First-principles data

We ran PBEsol on rhombohedral manganous sulfide (#166) (under biaxial strain of +1.5% in the (10-10) plane) and found that its strain normal to the (10-10) plane is -1.114 %.
We ran PBEsol on rhombohedral Ta2CS (#166) (under biaxial strain of -2.4% in the (10-10) plane) and found that its strain normal to the (10-10) plane is 2.012 %.
When NaLiSb2F12 (R-3m) (+0.8% biaxial strain in the (10-10) plane) is calculated with PBE, the strain normal to the (10-10) plane is -0.832 %.
We ran PBEsol on rhombohedral CdHgSTe (#160) (under biaxial strain of +0.75% in the (10-10) plane) and found that its strain normal to the (10-10) plane is -0.864 %.
We ran LDA on rhombohedral Li2ClI (#166) (under biaxial strain of -2.4% in the (10-10) plane) and found that its strain normal to the (10-10) plane is 1.793 %.